Computed values

compound; space group; functional; V/N [Å³/atom]
Al1 In3 N3 P1; P3m1, #156; hybrid DFT (HSE06); 16.5